* trigonal Mn₂RuC₆N₆ (space group P3̄1m, #162): PBEsol+SOC (remark: not the ground state) magnetic moment 0.67 Bohr magnetons per atom
* Y2Ni4Si2AsP (space group Amm2): PET-OMat-S (machine-learned potential) polycrystalline transverse sound velocity 3.239 km/s, Debye temperature (elastic) 436.5 K
* orthorhombic PbSi₅ (space group Imm2, #44): r²SCAN (remark: without LO-TO splitting) highest Γ-point phonon frequency 501 cm-1
* tetragonal W₃Al₂ (space group P4/mbm, #127): optB88-vdW electronic density of states near the Fermi level (within about 0.2 eV) 0.686 states/eV per atom